According to r2SCAN+rVV10, the reaction O-H* + InMe2(dmp) → O-InMe(dmp)* + CH4 (first ligand exchange; dmp = 3-dimethylaminopropyl) on α-cristobalite SiO₂(101) surface with 4.9 single silanol groups/nm² (calculated in a cell of 1.63 square nanometers) has a highest occupied level of the slab (after the step, with any gaseous product gone, relative to vacuum) of -5.90 eV, a lowest unoccupied level of the slab (after the step, with any gaseous product gone, relative to vacuum) of -0.86 eV and a change in the cell's outward dipole (after the step, with any gaseous product gone, from the surface before the step) of 0.84 e Å.